First-principles data

Q: What does rev-vdW-DF2 give for CF$_{2}$(ads) on clean Cu(111) (coverage 1.14 per nm², intact)?
A: The shortest C_ads–Cu_surf bond distance is 2.01 Å.

Q: What does r²SCAN+rVV10 give for a 6-atom Co cluster on monolayer WS2 (lowest form found, unreacted with the surface) (remark: this method missed its lab check; rests on an intact structure that is metastable against reacting with the surface)?
A: The E$_{b}$/n relative to isolated adatoms (positive = attractive) is 0.78 eV, the energy required to detach a single atom from the cluster onto the bare surface as an isolated adatom is 1.49 eV, the cohesive energy per atom of the adsorbed cluster, including its bonding to the surface, vs. free atoms (positive = bound) is 2.93 eV, the reaction energy for dissociation into adsorbed fragments of 4 and 2 atoms is 1.82 eV and the reaction energy for dissociation into adsorbed fragments of 3 and 3 atoms is 2.20 eV.

Q: What does PBEsol + Landauer transport give for the bcc Mo(110)/Mo(110) interface with 3.6 × 10¹⁴ N atoms/cm² between the two sides (listed from the bottom up, close-packed rows parallel) (remark: the same calculation in r2SCAN missed its lab check on sharp joins of pure metals; an idealized interface)?
A: The resistance-area product is 0.430 fΩ m², the average probability of electron reflection is 33.9 % and the Landauer conductance per unit area is 0.7887 ×10¹⁵ S/m².

Task: estimate the rev-vdW-DF2//r²SCAN+rVV10 result for a full inhibitor layer of butylsilane (bound by SiH3(nBu) → SiC4H11* + ½ H2) on W (110), bare (1.48 nm² cell, 4.7 molecules per nm²) (remark: r2SCAN+rVV10 missed its lab check on layers' densities and losses; a denser layer of further products may form).
Answer: mean energy of reaction per molecule -2.62 eV and adsorption reaction energy of the weakest-bound molecule in the layer (negative = exothermic) -2.53 eV

Q: What does transition-state theory with Eckart tunneling on PW6B95-D3(BJ)//ωB97X-D3(BJ) give for the gas-phase ligand exchange RhCp(CO)2 + Al(CH3)3 → Rh(CH3)(CO)2 + Al(CH3)2Cp (remark: not checked against measurements; in ωB97M-V at 300 °C it's limited by the products' separation, so only an upper bound; part of the path wasn't followed, so the barrier may be higher)?
A: The log10 of the high-pressure-limit rate constant (cm³ molecule⁻¹ s⁻¹) at 100 °C is -28.6, the log10 of the high-pressure-limit rate constant (cm³ molecule⁻¹ s⁻¹) at 200 °C is -24.3, the log10 of the high-pressure-limit rate constant (cm³ molecule⁻¹ s⁻¹) at 300 °C is -21.7 and the log10 of the high-pressure-limit rate constant (cm³ molecule⁻¹ s⁻¹) at 400 °C is -20.5.

Q: What does HSE06-D3(BJ) on r²SCAN+rVV10 geometries give for an antiparallel bilayer of ZrSe2 midway between AbC AcB and AbC BaC stacking (under a vertical pressure of 8 GPa, sites lettered from the bottom, anions in capitals) (remark: not checked against measurements; sensitive to the layer spacing, which this method didn't relax)?
A: The H − H(AbC AcB) is 73.92 meV per unit cell.

Q: What does HISS give for an O vacancy with added 2 H near the interface of amorphous Al2O3 on β-Ga2O3(-201) (1.1 Å into the amorphous Al2O3 from interface 1) (remark: one site in one model; includes a wider rearrangement of the stack; not checked against measurements)?
A: The binding energy (positive if bound) relative to 2 free H atoms (Fermi level at the CBM of β-Ga2O3) is 3.33 eV.

Q: What does PBEsol on r²SCAN+rVV10 geometries give for a shorted FeCAP made of (001)-oriented Pca21 Hf$_{0.5}$Zr$_{0.5}$O$_{2}$ and Mo(110) electrodes (8 cation planes thick, ordered alloy, bcc Mo strained to fit the film, abrupt single-domain model, polarization counted from cubic fluorite, with 1/2 N added for each outermost cation at its top interface, at the top electrode) (remark: the same calculation in r2SCAN+rVV10 missed its lab check; includes any change in the interface's bonding)?
A: The electron barrier change ΔΦ$_{n}$ upon polarization switching (away from the electrode minus toward it) is -0.09 eV.

Q: What does r²SCAN on r²SCAN+rVV10 geometries give for a surface Si atom (bonded to 3 O, and to O of the adsorbate; 1.2 Å below the adsorbate-free surface's top heavy atom) beside reacted MeCHO (inserted into a surface Si-O bond) on am-SiO$_{2}$ with a surface OH concentration of 4.1 per nm² (coverage 0.69 per nm²) (remark: one small patch, and a learned potential made the glass; the surface is metastable, as it has a lower form; other products may be lower)?
A: The Bader charge on Si in the ground state is 3.23 e and the Bader charge of Si with the core hole (hole charge included) is 3.50 e.

Task: estimate the r²SCAN result for InP (F-43m) with a substitutional magnesium concentration of 1.2×10²¹ cm⁻³ (6.25% of the indium sublattice) (periodic array of neutral dopants, at the undoped r2SCAN+rVV10 lattice) (remark: not checked against measurements).
Answer: spin-orbit correction to the Fermi level's depth below the valence band maximum of the undoped host with rigid bands at the same hole density 0.029 eV

Q: What does LAK + Boltzmann transport with a constant mean free path give for Zr$_{3}$Ga$_{5}$ in #63 (r2SCAN structure, axes b < a < c) (remark: the same calculation in r2SCAN missed its lab check)?
A: The weak-field ordinary Hall coefficient at 295 K with the magnetic field along the a axis is 8.97 ×10⁻¹⁰ m³/C, the weak-field ordinary Hall coefficient at 295 K with the magnetic field along the b axis is 4.92 ×10⁻¹⁰ m³/C, the weak-field ordinary Hall constant at 295 K for a c-axis field (positive if hole-like) is 4.87 ×10⁻¹⁰ m³/C and the orientationally averaged weak-field ordinary Hall coefficient at 295 K is 6.25 ×10⁻¹⁰ m³/C.

Task: estimate the harmonic transition-state theory on rev-vdW-DF2 result for decomposition of adsorbed CHCHCH to adsorbed C$_{2}$H$_{2}$ and adsorbed CH on N/Ti-terminated TiN(100) (remark: this method missed its lab check on barriers).
Answer: log10 k$_{f}$(200 °C) in s⁻¹ -6.2, log10 k$_{f}$(300 °C) in s⁻¹ -3.1, log10 k$_{f}$(400 °C) in s⁻¹ -0.9 and log10 k$_{b}$ (s⁻¹ per site, unit coverages) at 300 °C 9.9

Task: estimate the LAK on r²SCAN geometries result for SnO2 (P42/mnm) with Br on 3.12% of the O sites (1.7×10²¹ cm⁻³) (periodic array of neutral dopants, at the undoped r2SCAN lattice, site symmetry m, no spin-orbit coupling) (remark: not checked against measurements; another form is close in energy, and other methods may prefer it).
Answer: E$_{F}$ − E$_{C}$ (rigid-band approximation, undoped host at the same electron concentration) 1.537 eV and DOS(E$_{F}$) of the pristine host under equivalent rigid-band electron doping 2.3e+21 per eV per cm³

Q: What does DD-PBE0 on HSE06 geometries give for a Sb atom occupying a Si lattice site in β-trisilicon tetranitride (charge 0, spin 1/2, about Cs symmetry, nucleus: Si with 4 N at 1.67 to 1.74 Å, 3.07 Å from the atom with the most spin, mean of 2 alike) (remark: this charge is never the stable one)?
A: The spin-up minus spin-down electron count in the atom's Voronoi cell is 0.015 electrons.

Q: What does r²SCAN give for an O–Ga defect pair (O$_\text{i}$–Ga$_\text{Zn}$) in indium gallium zinc oxide in #10 (Ga and Zn ordered in rows, charge -1, on the O site with 2 Ga at 1.89 to 1.90 Å and 2 Zn at 1.99 to 2.34 Å) (remark: such values missed their lab check, which had only other elements)?
A: The initial-state Ga 2p BE shift vs. pristine bulk (one atom, 1.2 Å from defect center) is -1.15 eV, the initial-state Zn 2p BE shift vs. pristine bulk (one atom, 2.3 Å from defect center) is -0.67 eV, the initial-state Ga 2p BE shift vs. pristine bulk (one atom, 2.5 Å from defect center) is -0.68 eV, the initial-state Ga 2p BE shift vs. pristine bulk (one atom, 2.6 Å from defect center) is -0.42 eV and the initial-state Zn 2p BE shift vs. pristine bulk (one atom, 3.2 Å from defect center) is -0.87 eV.

Q: What does r²SCAN+rVV10 give for Ba$_{2}$TiO$_{4}$ (Ruddlesden-Popper) ((001) film at 0% biaxial strain, space group Fmm2, the ideal Ruddlesden-Popper cell's axes a ≤ b) (remark: not checked against measurements; from finite fields, so perhaps 2-3% low)?
A: The optical dielectric constant along the a axis is 4.75, the ε$_{∞}$ along b is 4.75 and the high-frequency relative permittivity parallel to the c axis is 4.62.

Task: estimate the r²SCAN result for an In atom (bonded to 6 O; 3.66 Å from the defect) at an O vacancy holding one H (charge -1; as H on metal; the missing O was bonded to 4 In; nearest metals In at 2.2 Å, In at 2.2 Å, In at 2.2 Å, In at 2.3 Å and In at 3.6 Å) in amorphous In-Ga-Zn oxide (In:Ga:Zn = 10:1:1) (remark: such values missed their lab check, which had only other elements; a learned potential made the glass; it may ionize in a larger cell; metals trap two of the electrons, and in HSE06 such forms are almost never as stable as charge +1).
Answer: C_Q(¹¹⁵In) 156 MHz and quadrupolar asymmetry 0.30

Q: What does RPBE//rev-vdW-DF2 give for decomposition of adsorbed SiH$_{2}$CH$_{2}$CHCH$_{2}$ to adsorbed CH$_{2}$CHCH$_{2}$ and adsorbed SiH$_{2}$ on Co/Si-terminated CoSi$_{2}$(110) (remark: not checked against measurements)?
A: The reaction energy with each species adsorbed separately is 0.31 eV.

Task: estimate the r²SCAN with HSE06 band edges result for Nb on Mg's site in MgO in Fm-3m (with the pure elements as reservoirs) (remark: not checked against measurements).
Answer: ΔH$_{f}$ (E$_{F}$ = E$_{VBM}$ + E$_{g}$/2) 2.56 eV and lowest-formation-energy charge state at midgap 2 e

Task: estimate the HSE06 result for a Si atom (bonded to 3 N at 1.75 to 1.77 Å and 1 Si at 2.46 Å; 1.8 Å from the defect's centre; 2.2 Å into the amorphous Si3N4 from the interface at the Ga face (0001) of GaN) at an N vacancy (charge +1; 1.5 Å into the amorphous Si3N4 from the interface at the Ga face (0001) of GaN) in a stack of GaN capped with Si$_{3}$N$_{4}$ on its polar surfaces (remark: one small model of the interface; a bond of the stack has broken).
Answer: Si IAO charge (ground state) 1.20 e

Task: estimate the ωB97X-D3(BJ) result for gaseous GaMePh⁺ (singlet, cation of: methyl(phenyl)gallium).
Answer: center-to-ligand d$_{min}$(Ga–C) 1.884 Å, longest center-to-ligand Ga–C distance 1.907 Å and θ_C-Ga-C 180 deg

Q: What does ωB97M-V//PBE0-D3(BJ) in PySCF give for the gas-phase reaction SiPh(OMe)3 + NH3 → SiPh(NH2)(OMe)2 + MeOH (remark: not checked against measurements)?
A: The ΔH_298K for the reaction is 45.9 kJ mol⁻¹.

Q: What does HSE06 on r²SCAN+rVV10 geometries give for non-polar orthorhombic (Pbcn) HfO2 with Si on 3.12% of the cation sites (stress-free, one quasi-random Hf31SiO64 cell) (remark: not checked against measurements)?
A: The highest occupied level relative to that of the polar Pca2_1 phase, aligned at the anions is -0.25 eV and the ΔE$_{CBM}$ vs polar Pca21 phase (anion alignment) is -0.13 eV.

Task: estimate the TASK on r²SCAN geometries result for heavily silicon-doped GaN (P63mc, 2.78% of the gallium replaced, 1.2×10²¹ dopant atoms/cm³) (periodic array of neutral dopants, at the undoped r2SCAN lattice, no spin-orbit coupling) (remark: the same calculation in HSE06 missed its lab check).
Answer: calculated band gap change of the undoped host at the same electron concentration in a jellium background -0.045 eV, increase in the absorption threshold energy on adding the same number of electrons to the undoped host in jellium 1.480 eV, optical effective mass m*$_{opt}$ of the dopant-free host with as many extra electrons and a uniform neutralizing background 0.444 m₀ and unscreened plasma frequency of the undoped host with the same number of electrons in a jellium background 1.95 eV